tetragonal PtS by PBEsol → lowest Γ-point phonon frequency excluding acoustic modes (imaginary reported as negative) 107.7 1/cm, orientation-averaged phonon thermal conductivity at 300 K 57.38 W/m·K, lattice thermal conductivity perpendicular to the c axis at 300 K 58.17 W/m·K, lattice thermal conductivity in the c direction at 300 K 55.81 W/m·K, average κ_L at 300 K (isotopically pure) 59.54 W/m·K